* Zr4GaB (P4/mcc, No. 124), 5 GPa: optPBE-vdW near-Fermi-level density of states (DOS, window half-width ≈ 0.4 eV) 1.047 states/eV per atom
* Cr5Al2CN2 (R-3m, No. 166), ISPIN = 1: LDA near-Fermi-level density of states (DOS, window half-width ≈ 0.4 eV) 1.062 states/eV per atom
* Pd3Pt9Al4 (Amm2): LDA near-Fermi-level density of states (DOS, window half-width ≈ 0.4 eV) 0.579 states/eV per atom
* Ru5NiSi6 (C2/m, No. 12), uniaxial [010] strain of -1%: r2SCAN near-Fermi-level density of states (DOS, window half-width ≈ 0.4 eV) 0.415 states/eV per atom, E_strain 0.838 meV atom⁻¹, tension-positive uniaxial stress -2.042 GPa
* TaSn3S2Se6 (P3m1, No. 156), 3 GPa: mBEEF near-Fermi-level density of states (DOS, window half-width ≈ 0.4 eV) 0.179 states/eV per atom
* C14H4Te12 (P-1), at 4.5 GPa: TM near-Fermi-level density of states (DOS, window half-width ≈ 0.4 eV) 0.115 states/eV per atom
* Ti2Se3Te (P-6m2, No. 187), fixed Mo2Se3Te cell: rev-vdW-DF2 near-Fermi-level density of states (DOS, window half-width ≈ 0.4 eV) 0.641 states/eV per atom
* Sn4SbAs2 (P1, No. 1): r2SCAN near-Fermi-level density of states (DOS, window half-width ≈ 0.4 eV) 0.334 states/eV per atom
* NbMoSe4 (R3m, No. 160): BEEF-vdW near-Fermi-level density of states (DOS, window half-width ≈ 0.4 eV) 0.401 states/eV per atom
* Ag3SbO4 (P-43n, No. 218): vdW-DF-cx near-Fermi-level density of states (DOS, window half-width ≈ 0.4 eV) 0.412 states/eV per atom
* Ta3Al2S6 (R32, No. 155): PBEsol near-Fermi-level density of states (DOS, window half-width ≈ 0.4 eV) 0.254 states/eV per atom
* Pt4Ag2InGa (P4/mmm, No. 123): PBEsol near-Fermi-level density of states (DOS, window half-width ≈ 0.4 eV) 0.283 states/eV per atom
* Ta3Ti3WIr5 (Cmm2): PBEsol near-Fermi-level density of states (DOS, window half-width ≈ 0.4 eV) 0.665 states/eV per atom
* Pd8SbP2 (C2/m, No. 12), biaxially strained by +0.75% in the (100) plane: r2SCAN+SOC near-Fermi-level density of states (DOS, window half-width ≈ 0.4 eV) 0.376 states/eV per atom
* Fe2NiPtGe8 (Immm, No. 71): r2SCAN near-Fermi-level density of states (DOS, window half-width ≈ 0.4 eV) 0.229 states/eV per atom, spin polarisation near the Fermi level 33.02 %, largest local spin magnetic moment μ_spin 1.263 Bohr magnetons
* Fe13Ge3 (Pm-3m, No. 221), uniaxial [111] strain of -1.5%: HSE06 near-Fermi-level density of states (DOS, window half-width ≈ 0.4 eV) 0.339 states/eV per atom, spin polarisation near the Fermi level -31.31 %, largest local spin magnetic moment μ_spin 3.121 Bohr magnetons